* the gas-phase reaction RuO4 → RuO3 + O: CCSD(T)//PBE0-D3(BJ) (remark: not checked against measurements) enthalpy change for the reaction at 298 K 370.9 kJ/mol
* monolayer of MoS2, one impact of a neutral 5 eV H atom, incident along the normal, on a line that passes 1.44 Å from S at the top and 1.89 Å from S at the top, slab at 0 K: r2SCAN molecular dynamics (remark: the error in the total energy is over a tenth of the energy lost; one trajectory, not a mean) final Ek(remaining atoms) at t = 95 fs 0.09 eV, rise in the system's potential energy when the run ends at 95 fs 0.04 eV, cumulative energy removed by heat-bath damping at the end of the run (t = 95 fs) 0.00 eV